r2SCAN run on a-In₂O₃, In atom (bonded to 6 O; 3.89 Å from the defect) at interstitial H (charge -1; as H on metal; nearest metals In at 2.1 Å, In at 2.2 Å, In at 2.4 Å, In at 2.5 Å and In at 3.2 Å) (remark: not checked against measurements; a learned potential made the glass; usually not the lowest form at this charge; includes a lasting rearrangement of the glass; without the cell's charged background, about 0.2 eV higher per unit of positive charge; with the core hole its sign may differ) finished: initial-state In 1s binding-energy shift (relative to its element's mean in the defect-free film) = 0.14 eV, initial-state In 1s binding-energy shift (relative to the same atom without the defect) = -0.01 eV
r2SCAN run on amorphous In-Ga oxide (In:Ga = 3:1), In atom (bonded to 7 O; to 6 O without the defect; 2.42 Å from the defect) at interstitial H (charge -1; as a hydroxyl; nearest metals In at 2.4 Å, Ga at 2.6 Å, In at 2.6 Å, In at 2.7 Å and In at 2.8 Å) (remark: not checked against measurements; a learned potential made the glass; it may ionize in a larger cell; metals trap two of the electrons, and in HSE06 such forms are almost never as stable as charge +1; without the cell's charged background, about 0.2 eV higher per unit of positive charge; with the core hole its sign may differ) finished: initial-state In 1s binding-energy shift (relative to its element's mean in the defect-free film) = -0.33 eV, initial-state In 1s binding-energy shift (relative to the same atom without the defect) = -0.07 eV
r2SCAN run on amorphous In-Ga-Zn oxide (In:Ga:Zn = 2:1:3), In atom (bonded to 5 O and 1 H; to 6 O without the defect; 1.98 Å from the defect) at an O vacancy holding one H (charge +1; as H on metal; the missing O was bonded to 3 In and 1 Zn; nearest metals In at 2.0 Å, In at 2.1 Å, Zn at 2.5 Å, In at 2.6 Å and Zn at 3.2 Å) (remark: not checked against measurements; a learned potential made the glass; without the cell's charged background, about 0.2 eV higher per unit of positive charge; with the core hole its sign may differ) finished: initial-state In 1s binding-energy shift (relative to its element's mean in the defect-free film) = 0.36 eV, initial-state In 1s binding-energy shift (relative to the same atom without the defect) = 0.23 eV
r2SCAN run on amorphous In-Zn-O with In:Zn = 2:1, In atom (neighbours O at 2.06, 2.13, 2.20 and 2.21 Å; H at 1.77 Å; nearest metal Zn at 3.24 Å; 1.77 Å from the defect) at an O vacancy holding two H (charge +2; as one H on metal and a hydroxyl; the missing O was bonded to 4 In; nearest metals In at 2.1 Å, In at 2.3 Å, In at 2.3 Å, In at 2.7 Å and Zn at 3.7 Å) (remark: not checked against measurements; a learned potential made the glass; without the cell's charged background, about 0.2 eV higher per unit of positive charge; with the core hole its sign may differ) finished: initial-state In 1s binding-energy shift (relative to its element's mean in the defect-free film) = 0.24 eV, initial-state In 1s binding-energy shift (relative to the same atom without the defect) = 0.25 eV
r2SCAN run on amorphous In-Ga-O with In:Ga = 2:1, In atom (bonded to 6 O; to 7 O without the defect; 2.36 Å from the defect) at an O vacancy (charge 0; the missing O was bonded to 1 In and 2 Ga; nearest metals Ga at 1.7 Å, Ga at 2.0 Å, In at 2.4 Å, In at 2.9 Å and Ga at 3.7 Å) (remark: not checked against measurements; a learned potential made the glass; it may ionize in a larger cell; with the core hole its sign may differ) finished: initial-state In 1s binding-energy shift (relative to its element's mean in the defect-free film) = 0.14 eV, initial-state In 1s binding-energy shift (relative to the same atom without the defect) = 0.10 eV
r2SCAN run on amorphous 2:1:2 indium-gallium-zinc oxide, In atom (bonded to 5 O; 3.89 Å from the defect) at an O vacancy (charge 0; the missing O was bonded to 2 In and 1 Ga; nearest metals In at 1.5 Å, In at 2.0 Å, Ga at 2.1 Å, Ga at 3.2 Å and Zn at 3.4 Å) (remark: not checked against measurements; a learned potential made the glass; with the core hole its sign may differ) finished: initial-state In 1s binding-energy shift (relative to its element's mean in the defect-free film) = 0.03 eV, initial-state In 1s binding-energy shift (relative to the same atom without the defect) = 0.19 eV
r2SCAN run on amorphous 3:2:1 indium-gallium-zinc oxide, In atom (bonded to 6 O; 3.78 Å from the defect) at an O vacancy holding one H (charge -1; as H on metal; the missing O was bonded to 2 In, 1 Ga and 1 Zn; nearest metals Ga at 1.6 Å, In at 2.1 Å, In at 2.2 Å, Zn at 2.9 Å and Zn at 3.0 Å) (remark: not checked against measurements; a learned potential made the glass; it may ionize in a larger cell; metals trap two of the electrons, and in HSE06 such forms are almost never as stable as charge +1; without the cell's charged background, about 0.2 eV higher per unit of positive charge; with the core hole its sign may differ) finished: initial-state In 1s binding-energy shift (relative to its element's mean in the defect-free film) = -0.23 eV, initial-state In 1s binding-energy shift (relative to the same atom without the defect) = -0.02 eV
r2SCAN run on amorphous In-Zn-O with In:Zn = 5:1, In atom (bonded to 4 O; to 5 O without the defect; 3.58 Å from the defect) at interstitial H (charge -1; as H on metal; nearest metals In at 1.9 Å, In at 2.0 Å, Zn at 2.7 Å, In at 2.9 Å and In at 3.5 Å) (remark: not checked against measurements; a learned potential made the glass; usually not the lowest form at this charge; includes a lasting rearrangement of the glass; without the cell's charged background, about 0.2 eV higher per unit of positive charge; with the core hole its sign may differ) finished: initial-state In 1s binding-energy shift (relative to its element's mean in the defect-free film) = 0.23 eV, initial-state In 1s binding-energy shift (relative to the same atom without the defect) = -0.05 eV
r2SCAN run on a-InGaZnO₄ model prepared by cooling at 3 K/ps, In atom (bonded to 5 O; 2.86 Å from the defect) at an O vacancy (charge +2; the missing O was bonded to 2 In and 1 Ga; nearest metals Ga at 2.3 Å, In at 2.5 Å, Zn at 2.6 Å, In at 2.9 Å and Zn at 3.2 Å) (remark: not checked against measurements; a learned potential made the glass; includes a lasting rearrangement of the glass; without the cell's charged background, about 0.2 eV higher per unit of positive charge; with the core hole its sign may differ) finished: initial-state In 1s binding-energy shift (relative to its element's mean in the defect-free film) = 0.57 eV, initial-state In 1s binding-energy shift (relative to the same atom without the defect) = 0.15 eV
r2SCAN run on amorphous In-Ga-Zn oxide (In:Ga:Zn = 10:1:1), In atom (with a share of the trapped electrons; neighbours O at 2.05, 2.23, 2.28, 2.41 and 2.53 Å; nearest metal In at 2.75 Å; 2.81 Å from the defect) at an O vacancy holding one H (charge -1; as H on metal; the missing O was bonded to 4 In; nearest metals In at 2.0 Å, In at 2.4 Å, Zn at 2.6 Å, In at 2.8 Å and In at 2.8 Å) (remark: not checked against measurements; a learned potential made the glass; it may ionize in a larger cell; metals trap two of the electrons, and in HSE06 such forms are almost never as stable as charge +1; includes a lasting rearrangement of the glass; without the cell's charged background, about 0.2 eV higher per unit of positive charge; with the core hole its sign may differ) finished: initial-state In 1s binding-energy shift (relative to its element's mean in the defect-free film) = 0.36 eV, initial-state In 1s binding-energy shift (relative to the same atom without the defect) = -0.04 eV
r2SCAN run on amorphous 2:3:1 indium-gallium-zinc oxide, In atom (with a share of the trapped electrons; neighbours O at 2.08, 2.16, 2.16 and 2.51 Å; nearest metal Ga at 2.71 Å; 1.9 Å from the defect) at an O vacancy (charge 0; the missing O was bonded to 2 In and 2 Ga; nearest metals In at 1.9 Å, Ga at 1.9 Å, Ga at 2.4 Å, In at 2.4 Å and In at 3.6 Å) (remark: not checked against measurements; a learned potential made the glass; with the core hole its sign may differ) finished: initial-state In 1s binding-energy shift (relative to its element's mean in the defect-free film) = 0.03 eV, initial-state In 1s binding-energy shift (relative to the same atom without the defect) = -0.08 eV
r2SCAN run on amorphous In-Zn-O with In:Zn = 1:2, In atom (bonded to 5 O; to 4 O without the defect; 3.84 Å from the defect) at an O vacancy (charge +2; the missing O was bonded to 1 In and 3 Zn; nearest metals Zn at 1.6 Å, Zn at 2.2 Å, Zn at 2.2 Å, In at 3.2 Å and In at 3.3 Å) (remark: not checked against measurements; a learned potential made the glass; includes a lasting rearrangement of the glass; without the cell's charged background, about 0.2 eV higher per unit of positive charge; with the core hole its sign may differ) finished: initial-state In 1s binding-energy shift (relative to its element's mean in the defect-free film) = 0.20 eV, initial-state In 1s binding-energy shift (relative to the same atom without the defect) = 0.05 eV